Simulation summary

Compound; Symmetry; Case; Method; Result
(1 1 0) Fe₄MnHf₅ surface; P4/mmm; 8.8 Å thick film; DFT-r2SCAN; "density of states N(E) averaged over approximately EF ± 0.2 eV 0.668 states/eV per atom; electron spin polarization in an energy window around EF -30.75 %; largest on-site spin moment 3.486 μ_B"
(112̄0) Zr₄C₂TeSe surface; P6̄m2; 8.7 Å thick film; DFT-HSE06; density of states N(E) averaged over approximately EF ± 0.2 eV 0.469 states/eV per atom